When Sc4Au3In (C2/m) is calculated with LDA, the density of states within about 0.4 eV of the Fermi level is 0.904 states/eV per atom.

We ran MVS on the (110) surface of CrPd4 (I4/m) (4.3 Å film) (remark: not the ground state) and found that its density of states within about 0.2 eV of the Fermi level is 1.193 states/eV per atom, its spin polarisation near the Fermi level is 65.70 % and its largest spin moment on one atom is 3.608 μB.

We ran mBEEF on Cu substituting for Co in MnCo2Al (Fm-3m) (6.25% Cu) and found that its density of states within about 0.4 eV of the Fermi level is 0.522 states/eV per atom, its spin polarisation near the Fermi level is 46.31 %, its net spin moment of the cell is 34.18 μB and its largest spin moment on one atom is 3.013 μB.

We ran LDA on the (010) surface of Y3Cu4Zn2 (C2/m) (4.3 Å film) and found that its calculated band gap is 0.00 eV.

When Pd2Au3In2 (C2/m) is calculated with vdW-DF3-opt2 (remark: doubtful: it includes the strain energy of another functional's geometry), the formation energy is -0.29 eV/atom.

We ran PBEsol on LuAlF6 (Fm-3m) and found that its bulk modulus is 104 GPa.

We ran r2SCAN on the (100) surface of CdZn2S3 (Imm2) (7.7 Å film) and found that its surface energy is 0.49 J/m2.

We ran MACE-MPA-0 (machine-learned potential) on the (100) facet of AuTlS2 (P4/mbm) (14.8 Å film) and found that its surface energy is 0.09 J/m2.

When Sr-site Rh in scheelite-type SrMoO4 (1 in 4) is calculated with r2SCAN, the substitution energy is 8.56 eV.

We ran PBEsol on a neutral Rh-on-Si antisite in MgRh2Si (P4/mmm) (32-atom cell, from the pure elements) and found that its formation energy is 2.75 eV.

When the neutral Ti vacancy (6-fold site) in Ti3VTe6 (R-3) (30-atom cell) is calculated with HSE06 (remark: doubtful), the net spin moment of the cell is 4.983 μB and the largest spin moment on one atom is 2.528 μB.

When the neutral Ta vacancy in Ta2W9Mo (I4/mmm) (24-atom cell, from the pure elements) is calculated with r2SCAN+SOC, the formation energy is 4.52 eV.

We ran vdW-DF2 on SnPbGeBr6 (P312) and found that its hole mass (harmonic mean over directions) is 0.925 m_e and its energy of mixing from Pb2GeBr6 and Sn2GeBr6 in the P-31m structure is 0.131 meV/atom.

We ran HSE06@PBE on O-site N (site 6 of 8) in SnO2 (P1) (12.5% N) and found that its calculated widest gap near the Fermi level is 2.991 eV, its calculated gap between filled and empty levels is 2.991 eV and its net spin moment of the cell is 1 μB. Measurements on undoped SnO2 (P42/mnm) find a band gap of 3.6 eV (bulk).

We ran PBEsol on a neutral Al vacancy (13-fold site) in LaIr2CoAl4 (R-3m) (32-atom cell) and found that its density of states within about 0.4 eV of the Fermi level is 0.534 states/eV per atom.

When the (110) surface of Ti2Ni2GeSi (Pmc21) (9.7 Å film) is calculated with r2SCAN+rVV10, the work function is 5.16 eV.